At the DFT-PBE level, In4AsN3 (space group Pm-3m, No. 221) (remark: doubtful: it includes the strain energy of another functional's geometry) shows a formation energy of 0.61 eV/atom.